Formula; Case; Functional; Remark; Change in adsorption energy from the clean surface (positive if weaker) [eV]
SiH2Cl2 on Co/Si-terminated CoSi(100) with 20.5 preadsorbed Co atoms/nm²; 1.17 nm² cell; optB88-vdW//rev-vdW-DF2; "the same calculation in rev-vdW-DF2 missed its lab check on clean surfaces; it may split as it lands; an adsorbed state may be short-lived; it binds differently on the clean surface"; 0.88
CH3 adsorbed on Ru(0001) precovered with 1.9 (EtCp) per nm²; 1.59 nm² cell; RPBE//rev-vdW-DF2; "the same calculation in rev-vdW-DF2 missed its lab check on clean surfaces; the clean surface's cell may differ in width"; 0.51
MoCl4 adsorbed on Mo(110) already carrying 5.3 H adatoms per square nanometre; 1.12 nm² cell; optB88-vdW//rev-vdW-DF2; "the same calculation in rev-vdW-DF2 missed its lab check on clean surfaces; it may split as it lands; an adsorbed state may be short-lived"; 0.01
Al(Me-amd)(CH3) adsorbed on Al-terminated θ-CuAl2(001) precovered with 8.2 N per nm²; 1.46 nm² cell, Me-amd: N,N'-dimethylacetamidinate; r²SCAN+rVV10//rev-vdW-DF2; "the same calculation in rev-vdW-DF2 missed its lab check on clean surfaces; the surface itself rearranges; the search may have missed a lower arrangement of the layer; may include a further rebuilding of the surface; it binds differently on the clean surface"; -1.28